First-principles data

crystal & symmetry & case & functional & remark & result & measured \\
\hline
rhombohedral ZnS & R3m, #160 & Sb at the S position (site 1 of 3), substituted fraction x = 1/12 & revPBE & doubtful: the moment doesn't fit the electron count, so bands are partly filled on this k-mesh & calculated widest gap near the Fermi level 1.171 eV; calculated gap between filled and empty levels 0.000 eV & undoped ZnS (β, F-43m): band gap 3.66 eV \\
vacancy-ordered double perovskite Rb$_2$SnBr$_6$ & Fm$\bar{3}$m, #225 & (111)-oriented surface, 12.3 Å slab & r²SCAN & - & ionization potential 6.65 eV & - \\
SiO$_2$ & - & (001)-oriented film, around 7 angstroms thick, outermost oxygen swapped out for selenium & r2SCAN+rVV10 & - & electron affinity 3.95 eV & - \\
GaAl4Sb5 & R3m & - & MACE-MPA-0 (machine-learned potential) & - & elastic constant C44 22.21 GPa; Poisson's ratio (Hill average) 0.293; Vickers hardness (empirical estimate) 3.821 GPa; longitudinal speed of sound in a polycrystal 4.451 km/s; transverse speed of sound in a polycrystal 2.406 km/s; elastic Debye temperature 257.7 K & - \\